DFT results

## 4H-SiC, chlorine-on-carbon substitution adjacent to a titanium-on-silicon substitution (ClC–TiSi), 4H polytype, charge +3, on the C site with 4 Si at 1.89 Å and the Si site with 4 C at 1.88 to 1.89 Å, atom: C with 3 Si at 1.85 to 1.89 Å and 1 Ti at 1.96 Å, 2.0 Å from the defect
PBEsol ΔSCF on r2SCAN geometries results
remark: such values missed their lab check
core-level C 1s binding-energy shift (relative to the same site in the perfect crystal): 0.64 eV
core-level C 1s binding-energy shift (relative to the mean over C's sites in the perfect crystal): 0.61 eV

## AlN(10-10) surface with every topmost Al capped by one NH2 and every topmost N by one H, C atom (in C2H8AlN2; bonded to 2 H, C and Al) of the adsorbed product of the step N-AlEt2* + N2H4 → N-AlEt(NHNH2)* + C2H6 (earlier: AlEt3 monomer binds at N-H and loses Et as C2H6), adsorbed at a surface density of 1.08 × 10¹⁴ per cm²
HSE06 ΔSCF on r2SCAN+rVV10 geometries results
remark: not checked against measurements; the product may have lower forms
core-level C 1s binding-energy shift (relative to C bonded to 2 H, C and Al in gaseous AlEt3): -1.52 eV

## hydroxylated (111) surface of MgO with a bridging OH coverage of 13.1 nm⁻², C atom (in C5H5MgO3; bonded to H and 2 C; C-C 1.36 to 1.50 Å) of the adsorbed product of the step O-Mg(C5H5)* + O3 → O-Mg(C5H5O3)* (earlier: MgCp2 binds at O-H and loses Cp as CpH), adsorbed at a surface density of 1.09 × 10¹⁴ per cm²
HSE06 ΔSCF on r2SCAN+rVV10 geometries results
remark: not checked against measurements; the product may have lower forms
core-level C 1s binding-energy shift (relative to C bonded to H, 2 C and Mg in gaseous MgCp2): -3.09 eV

## bare hexagonal La2O3(0001), C atom (in C3H9Si; bonded to 3 H and Si; one of 3 alike) of reacted SiHMe3 (split into C3H9Si (on O) and H (on La)), coverage 0.83 per nm²
PBEsol ΔSCF on r2SCAN+rVV10 geometries results
remark: not checked against measurements; other products may be lower; a little less sure, as it converged slowly
core-level C 1s binding-energy shift (relative to C bonded to 3 H and Si in gaseous SiHMe3): -1.08 eV

## (111) surface of platinum with 25% of its fcc hollows occupied by oxygen in a 2×2 superstructure, C atom (in C10H9Ru; bonded to H, 2 C and Ru; one of 9 alike) of the adsorbed product of the step RuCp2 → C10H9Ru* + H* (RuCp2 dissociates at a C-H bond of a ring), adsorbed at a surface density of 0.94 × 10¹⁴ per cm²
r2SCAN ΔSCF on r2SCAN+rVV10 geometries results
remark: not checked against measurements; the program warned about the relaxation's electronic state; the product may have lower forms
core-level C 1s binding-energy shift (relative to C bonded to H, 2 C and Ru in gaseous RuCp2, after adding the adsorbate-free surface's work function): 0.66 eV
initial-state part of the C 1s shift (relative to C bonded to H, 2 C and Ru in gaseous RuCp2, after adding the adsorbate-free surface's work function): 2.59 eV
final-state (screening) part of the C 1s shift (relative to C bonded to H, 2 C and Ru in gaseous RuCp2, after adding the adsorbate-free surface's work function): -1.93 eV

## hydroxylated (-111) face of monoclinic-phase ZrO2 bearing 4.5 bridging OH groups per square nanometer, C atom (bonded to H, O and C, and to O of the surface) of intact adsorbed butanal, adsorbed at a surface density of 0.75 × 10¹⁴ per cm²
PBEsol ΔSCF on r2SCAN+rVV10 geometries results
remark: not checked against measurements; a bond of the surface opens
core-level C 1s binding-energy shift (relative to C bonded to H, O and C in gaseous butanal): -1.33 eV

## bare Mo(110), C atom (bonded to H and 2 C, and to Mo of the surface; C-C 1.49 Å, C-surface Mo 2.09 Å; one of 2 alike) of intact adsorbed Mo(C6H6)2, coverage 0.89 per nm²
RPBE ΔSCF on r2SCAN+rVV10 geometries results
remark: not checked against measurements; partly dissociated, with a bond stretched by over 18%
core-level C 1s binding-energy shift (relative to C bonded to H, 2 C and Mo in gaseous Mo(C6H6)2, after adding the adsorbate-free surface's work function): -1.60 eV

## H_fcc/Ru(0001) at θ_H = 1, C atom (in C8H22N2Si; bonded to 3 H and C; C-C 1.52 Å; one of 5 alike) of reacted SiH2(NHtBu)2 (turned into C8H23N2Si (with H from the slab, on Ru)), adsorbed at a surface density of 0.63 × 10¹⁴ per cm²
PBEsol ΔSCF on r2SCAN+rVV10 geometries results
remark: not checked against measurements; other products may be lower; the hole is probably overscreened in this small cell
core-level C 1s binding-energy shift (relative to C bonded to 3 H and C in gaseous SiH2(NHtBu)2, after adding the adsorbate-free surface's work function): 0.12 eV

## hydroxylated α-Al2O3(1-102) substrate with 4.1 × 10¹⁴ terminal and 4.1 × 10¹⁴ bridging OH groups per cm², C atom (bonded to 3 H and O) of intact adsorbed MeOH, adsorbed at a surface density of 0.82 × 10¹⁴ per cm²
PBEsol ΔSCF on r2SCAN+rVV10 geometries results
remark: not checked against measurements
core-level C 1s binding-energy shift (relative to C bonded to 3 H and O in gaseous MeOH): -0.68 eV

## adsorbate-free Co (0001) facet, C atom (in C6H14N; bonded to 3 H and C; one of 4 alike) of the adsorbed product of the step SiH3(NiPr2) → SiH3* + NiPr2*, adsorbed at a surface density of 1.19 × 10¹⁴ per cm²
RPBE ΔSCF on r2SCAN+rVV10 geometries results
remark: not checked against measurements; the product may have lower forms
core-level C 1s binding-energy shift (relative to C bonded to 3 H and C in gaseous SiH3(NiPr2), after adding the adsorbate-free surface's work function): -1.00 eV

## GaN(10-10) (clean surface), C atom (bonded to H and 2 C, and to Ga of the surface) of intact adsorbed hexafluoroacetylacetone (enol), adsorbed at a surface density of 1.01 × 10¹⁴ per cm²
HSE06 ΔSCF on r2SCAN+rVV10 geometries results
remark: not checked against measurements; at best metastable, as a reacted form is lower
core-level C 1s binding-energy shift (relative to C bonded to H and 2 C in gaseous Hhfac): -2.16 eV

## RuAl(110) (clean surface), C atom (bonded to O and 2 C) of intact adsorbed phenol, adsorbed at a surface density of 1.00 × 10¹⁴ per cm²
r2SCAN ΔSCF on r2SCAN+rVV10 geometries results
remark: not checked against measurements
core-level C 1s binding-energy shift (relative to C bonded to O and 2 C in gaseous phenol, after adding the adsorbate-free surface's work function): -1.48 eV
initial-state part of the C 1s shift (relative to C bonded to O and 2 C in gaseous phenol, after adding the adsorbate-free surface's work function): 1.78 eV
final-state (screening) part of the C 1s shift (relative to C bonded to O and 2 C in gaseous phenol, after adding the adsorbate-free surface's work function): -3.26 eV